MnNiSi4 in P4/mmm by r2SCAN meta-GGA (remark: the magnetic order is undecided) → largest site-resolved magnetic moment 1.69 μB, saturation magnetization 0.00 T, absolute value of the spin polarization at E_F 0.00 %, energy change from FM to the most stable non-FM ordering -1.2 meV per magnetic atom
lanthanum nickel oxide (LaNiO₃) in #167 by r2SCAN meta-GGA → largest site-resolved magnetic moment 0.99 μB, saturation magnetization 0.21 T, absolute value of the spin polarization at E_F 100 %, energy change from FM to the most stable non-FM ordering 11 meV per magnetic atom
potassium aluminum arsenide (K₆AlAs₂) in #72 by r2SCAN meta-GGA (remark: the magnetic order is undecided) → largest site-resolved magnetic moment 0.02 μB, saturation magnetization 0.01 T, absolute value of the spin polarization at E_F 10 %
Ni₅Ir intermetallic in #12 by r2SCAN meta-GGA → largest site-resolved magnetic moment 0.91 μB, saturation magnetization 0.83 T, absolute value of the spin polarization at E_F 71 %, energy change from FM to the most stable non-FM ordering 54 meV per magnetic atom